Computed values

amorphous InGaZnO4, O atom (bonded to 2 In, 1 Ga and 1 Zn; 3.01 Å from the defect) at interstitial H (charge +1; as a hydroxyl; nearest metals Zn at 2.5 Å, Ga at 2.5 Å, In at 2.6 Å, Zn at 2.6 Å and In at 2.9 Å) by r2SCAN meta-GGA (remark: not checked against measurements; a learned potential made the glass; includes a lasting rearrangement of the glass; without the cell's charged background, about 0.2 eV higher per unit of positive charge; with the core hole its sign may differ) => initial-state O 1s binding-energy shift (relative to its element's mean in the defect-free film) 0.30 eV, initial-state O 1s binding-energy shift (relative to the same atom without the defect) -0.02 eV